Computed values

With HISS, we obtain for oxygen vacancy in amorphous In–Ga–Zn–O (In:Ga:Zn = 1:4:1) (E<sub>F</sub> at CBM, ½O<sub>2</sub> as reference state, 174-atom structure no. 7) (remark: a learned potential made the glass; not checked against measurements) a formation energy at the most stable site (charge +2) of 4.00 eV and a formation energy at the most stable site (charge 0) of 3.27 eV.

With HSE06 (relaxed in HSE06), we obtain for hydrogen interstitial in a-InGaZnO<sub>4</sub> (E<sub>F</sub> at CBM, ½H<sub>2</sub> as reference state, 168-atom structure no. 2) (remark: a learned potential made the glass; not checked against measurements) a formation energy at the most stable site (charge +1) of -0.86 eV, a formation energy at the most stable site (charge -1, counting only the hydride at -1) of 0.66 eV and a formation energy at the most stable site (charge -1, as a hydroxyl beside two trapped electrons) of 0.46 eV.

With HSE06 (relaxed in HSE06), we obtain for a-In-Ga-O (In:Ga = 3:1) containing an H_i defect (E<sub>F</sub> at CBM, ½H<sub>2</sub> as reference state, 180-atom structure no. 6) (remark: a learned potential made the glass; not checked against measurements) a formation energy at the most stable site (charge +1) of -0.98 eV and a formation energy at the most stable site (charge -1, counting only the hydride at -1) of 0.85 eV.

With HISS, we obtain for an O vacancy in amorphous In-Ga-Zn oxide (In:Ga:Zn = 5:1:6) (162-atom sample no. 4, Fermi level at the conduction band minimum, against ½O2) (remark: a learned potential made the glass; not checked against measurements; corrected for the glass's own relaxation) a formation energy at the most stable site (charge +2) of 3.24 eV and a formation energy at the most stable site (charge 0) of 3.27 eV.